DFT results

At the r2SCAN meta-GGA level, V6Ca10O25 [P-6, no. 174] shows a band center of the strongest IR absorption of 826 cm-1, an intensity of the strongest IR band of 8158 km/mol, a ΣI_IR of 28484 km/mol and a maximum polar LO phonon wavenumber of 934 cm-1.
According to r2SCAN meta-GGA, LaP3O9 [C2221] has a band center of the strongest IR absorption of 1267 cm-1, an intensity of the strongest IR band of 1713 km/mol, a ΣI_IR of 10924 km/mol and a maximum polar LO phonon wavenumber of 1353 cm-1.
According to r2SCAN meta-GGA, InScSeS [R3m, no. 160] (remark: signs depend on the cell's orientation) has a piezoelectric charge coefficient d15 of 52.8 pC/N, a piezoelectric charge coefficient d22 of -1.7 pC/N, a piezoelectric charge coefficient d31 of 9.9 pC/N and a piezoelectric charge coefficient d33 of 68.8 pC/N.
According to r2SCAN meta-GGA, MgF2 (magnesium difluoride) [Pa-3, no. 205] (evaluated at temperature T = 600 K) has a phonon frequency below which 50% of the heat is carried for a grain size of 100 nm of 154 cm-1 and a phonon frequency below which 90% of the heat is carried for a grain size of 100 nm of 378 cm-1.
According to r²SCAN+U, Na2MnP2O7 (disodium manganese diphosphate) [P-1, no. 2] has a specific isochoric heat capacity cv at T = 298 K of 0.761 J/(g K).
According to r2SCAN meta-GGA, ordered In0.25Al0.75N [Cm, no. 8] has a maximum polar LO phonon wavenumber of 851 cm-1.
According to r2SCAN meta-GGA, Ca3O2(SO4) [Cmc21] has a spontaneous polarization Ps of 5.3 μC/cm2, an upper limit of the energy barrier to polarisation reversal of 13.9 meV atom⁻¹, an upper bound to the double-well depth of the polar distortion of 13.9 meV atom⁻¹, an upper bound on the ideal switching field of 49.5 MV/cm and an energy difference ΔE (non-polar reference minus polar structure) of 13.9 meV atom⁻¹.
At the r2SCAN meta-GGA level, Sr3Li4Si2N6 [C2/m, no. 12] shows a maximum polar LO phonon wavenumber of 913 cm-1.